Calculated properties

hexagonal Ge1 Mo2 Ni3 [P63/mmc, No. 194] by PBEsol => bulk modulus 260 GPa